gaseous SnH2Me2⁺ (doublet, cation of: dihydridodimethyltin) was studied in ωB97X-D3(BJ), where its θ(H–Sn–H) equals 116 degrees.